Computed values

Task: estimate the RPBE ΔSCF on r²SCAN+rVV10 geometries result for a surface Cu atom (bonded to 9 Cu, and to C of the adsorbate; 0.1 Å above the adsorbate-free surface's top heavy atom; one of 3 alike) beside intact adsorbed CH2 on bare Cu(111) surface (coverage 1.14 per nm²).
Answer: binding energy E_b of the copper 2p3/2 level with respect to the Fermi energy after calibration to one experimental line 932.73 eV and Cu 2p3/2 relative binding energy (substrate line set to zero) -0.08 eV